[r2SCAN+U shifted to the HSE06 gap] Ca3ZnMnO6 (R-3c): refractive index at 589 nm (E ⊥ c) = 2.08, refractive index for 589 nm light polarised parallel to the c-axis = 2.16
[r2SCAN+rVV10 shifted to the HSE06 gap] triclinic C26H18N6O12 (P-1): n(589 nm) at 48° from the a axis = 1.50, n(589 nm) at 11° from c = 2.06, n(589 nm) at 43° from the a axis = 2.29
[r2SCAN+rVV10 shifted to the HSE06 gap] C4H5NO3 (P212121): index of refraction for a-polarized light (589 nm) = 1.70, index of refraction for b-polarized light (589 nm) = 1.59, refractive index for 589 nm light polarised parallel to the c-axis = 1.72
[r2SCAN shifted to the HSE06 gap] rhombohedral LiInC2O6 (R-3): refractive index at 589 nm (E ⊥ c) = 1.81, refractive index for 589 nm light polarised parallel to the c-axis = 1.59